DFT results

Calculations on Ge3As2Te6 (R3m) with r2SCAN+SOC (remark: The undoped crystal's own electrons and holes change the coefficient by 10 μV/K or more up to 10²⁰ per cm³ at 300 K, up to 10²⁰ at 600 K and up to 10²⁰ at 900 K, and the second set's often at heavier doping and lower temperature too. Those values hang on the overlap, and on giving electrons and holes the same relaxation time. r2SCAN can close a real gap. HSE06 gives these bands no gap) yield a undoped conductivity over relaxation time (c, 300 K) of 9.8 ×10¹⁸ per Ω m s, a undoped conductivity over relaxation time (c, 600 K) of 12 ×10¹⁸ per Ω m s and a undoped conductivity over relaxation time (c, 900 K) of 14 ×10¹⁸ per Ω m s.